- ScIrAl (P-62m): PET-OMat-S (machine-learned potential) (remark: doubtful: it relaxed to a cell whose proportions differ from the given one's by over 8%) volume 17 Å³ per atom
- MnFe2Pt9 (P4/mmm, tetragonal): AM05 (remark: not the ground state) electronic density of states near the Fermi level (within about 0.4 eV) 0.984 states/eV per atom, spin polarization around the Fermi energy -25.40 %, maximum site-projected spin moment 3.749 Bohr magnetons
- FePd4Au (Pmmm), spins parallel: PBEsol length of lattice vector a 2.761 angstrom, lattice constant b 3.810 angstrom, lattice constant c 8.310 angstrom, D_calc 12.89 g/cm³, average nearest-neighbor distance ⟨dNN⟩ 2.670 angstrom
- Sn7Si2C3 (P3m1, trigonal): PBEsol volume 21 Å³ per atom